Calculated properties

CuTi₃₂O₄N₁₂ in R3̄m (no spin) was studied in r²SCAN, where its crystal density equals 4.95 g cm⁻³, its cohesive energy (E_coh) equals 5.93 eV atom⁻¹ and its D(EF) equals 0.738 per eV per atom.

Y₂MoO₅ in Pnma was studied in r²SCAN+U, where its crystal density equals 6.46 g cm⁻³ and its E_hull (compound itself excluded from the hull) equals 33 meV atom⁻¹.

Within r²SCAN, Sc2Mg2Hf in P63/mmc is found to have a crystal density of 4.44 g cm⁻³, an E_hull (compound itself excluded from the hull) of 41 meV atom⁻¹, a cohesive energy (E_coh) of 3.56 eV atom⁻¹ and a D(EF) of 0.88 per eV per atom.

Hf₃Ru₃GeAs₂ in P6̄2m was studied in r²SCAN, where its crystal density equals 12.16 g cm⁻³, its E_hull (compound itself excluded from the hull) equals -11 meV atom⁻¹, its cohesive energy (E_coh) equals 6.15 eV atom⁻¹ and its D(EF) equals 0.45 per eV per atom.